Simulation summary

Compound & Space group & Theory & Remark & Formation energy per atom [eV per atom] & lab value \\
\hline
triclinic AsP$_{3}$O$_{4}$F$_{4}$ & P1, no. 1 & r2SCAN+D4 & - & -1.95 & - \\
orthorhombic Au$_{3}$Cu & Cmmm, no. 65 & DFT-r2SCAN & - & 0.01 & Au3Cu (phase not stated): formation enthalpy -16.1 kJ/mol (298 K) \\
rhombohedral CsRbS & R$\bar{3}$m, no. 166 & DFT-r2SCAN & - & -1.22 & - \\
orthorhombic Cs$_{2}$CdS$_{2}$ & Ibam, no. 72 & r2SCAN+D3(BJ)-ATM & - & -1.26 & - \\
tetragonal Pt$_{2}$AuCu$_{5}$ & I4/mmm, no. 139 & DFT-r2SCAN & - & -0.12 & - \\
hexagonal Mg$_{3}$Zr & P$\bar{6}$m2, no. 187 & DFT-HSE06 & - & 0.04 & - \\
hexagonal Zn$_{2}$CoSn & P6$_{3}$/mmc, no. 194 & BLYP & doubtful: it includes the strain energy of another functional's geometry & 0.16 & - \\
tetragonal Cs$_{4}$Sr$_{4}$AsPBi$_{2}$ & I4mm, no. 107 & optB88-vdW & doubtful: it includes the strain energy of another functional's geometry & -0.84 & - \\
rhombohedral MgHfO$_{3}$ & R3c, no. 161 & TPSS & - & -3.27 & - \\
monoclinic In$_{3}$Al$_{3}$GaSbAs$_{6}$ & Cm, no. 8 & DFT-r2SCAN & - & -0.44 & - \\
monoclinic Sr$_{6}$Ag$_{3}$AlSn$_{2}$ & C2, no. 5 & r2SCAN+D3(BJ)-ATM & - & -0.40 & - \\
tetragonal TiAu$_{2}$Zn & P4/mmm, no. 123 & DFT-r2SCAN & - & -0.35 & - \\